Computed values

Task: estimate the r2SCAN result for a neutral Si vacancy (site 2 of 5) in GeSi5N8 in Pm (28-atom cell).
Answer: total spin moment ms of the cell 4 Bohr magnetons and highest spin moment of any atom 0.740 Bohr magnetons

Task: estimate the mBJ result for Al substituting for Si in MgSiO3 in C2/m (25% Al).
Answer: total spin moment ms of the cell 1 Bohr magnetons and highest spin moment of any atom 0.642 Bohr magnetons

Task: estimate the LDA result for Bi substituting for Sn in HfSnSi2O8 in I-4m2 (1 in 4) (remark: doubtful).
Answer: total spin moment ms of the cell 0.006 Bohr magnetons and highest spin moment of any atom 0.001 Bohr magnetons

Task: estimate the LAK result for the Al_As[0] defect in Al2AsP in P-4m2 (periodic cell with 32 atoms).
Answer: total spin moment ms of the cell 2 Bohr magnetons and highest spin moment of any atom 0.190 Bohr magnetons